DFT results

Q: What does optB88-vdW give for Nb4AgPd (space group Cmmm) (remark: doubtful: it includes the strain energy of another functional's geometry)?
A: The alloy formation enthalpy from the Fmmm parent compounds Nb$_{2}$Pd and Nb$_{2}$Ag is -2.352 meV per atom.